Crystal; Space group; System; Theory; Remark; Result
Au3Sn3Bi2Sb; P1; -; DFT (r2SCAN); -; "density ρ 10.34 g/cm3; mean nearest-neighbour distance 2.780 Å; unit-cell parameter a 6.691 Å; unit-cell edge length b 6.977 Å; unit-cell edge length c 6.990 Å; average bond length from Sb to its 4 closest atoms 2.805 Å"
barium strontium calcium selenide BaSrCa6Se8; Imm2, #44; -; DFT (PBEsol); -; "harmonic mean of the directional hole effective masses 0.409 m_e; mixing enthalpy with respect to Imma BaCa3Se4 and Imma SrCa3Se4 3.818 meV/atom"
strontium chromium nitride Sr2CrN3; P-1, #2; (001) surface, 18.1 Å thick film; DFT (r2SCAN); -; surface energy 1.0 J m-2
TaMoCo5Pt; Amm2; -; PBEsol+DMFT; -; "highest long-lived on-site d-electron moment in the paramagnetic (PM) phase 0.344 μB; maximum short-time (τ = 0) d-shell moment 1.786 μB"
calcium copper indium silicide Ca3CuIn3Si2; P-62m, #189; (10-10) surface, 6.2 Å thick film; DFT (r2SCAN); -; density of states N(E) averaged over approximately E_F ± 0.2 eV 0.789 states/eV per atom
intermetallic PtPd9Sn2; P4/mmm, #123; Bi-on-Sn substitution, 1/4 substitution; r2SCAN+SOC; doubtful: it includes the strain energy of another functional's geometry; energy of substitution 1.3 eV
zirconium tantalum silicide ZrTaSi; P4/nmm, #129; (100) surface, 5.7 Å thick film; hybrid DFT (HSE06); -; computed band-gap energy 0.0 eV
Mo2SSe2Te; Cm; sheet, 2 layers; DFT (PBEsol); doubtful; E_vac − E_CBM 4.2 eV